Computed values

When a vacancy of Si in diamond cubic Si (Fd-3m) (charge +1, spin 1/2, about D2d symmetry, nucleus: Si with 4 Si at 2.35 to 2.39 Å, 3.9 Å from the atom with the most spin, mean of 8 alike) is calculated with r2SCAN on HSE06 geometries (remark: the ground state is unsure; may not be the lowest state of this charge; not fully relaxed; not the lowest state that a search found), the spin density integrated over the atom's Voronoi cell is 0.015 electrons.